Computed values

Within ωB97X-D3(BJ), the transition state of the gas-phase protolysis SiH2I2 + HBr → SiH2BrI + HI (singlet path) is found to have a r(Si–I) for the bond being broken of 2.71 angstrom, a Mayer bond order for the Si-I bond being cleaved of 0.75, a r(H–Br) for the bond being broken of 1.49 angstrom, a Mayer bond order for the H-Br bond being cleaved of 0.78, a Si-Br distance (forming bond) of 2.47 angstrom and a forming-bond Si-Br Mayer BO of 0.66.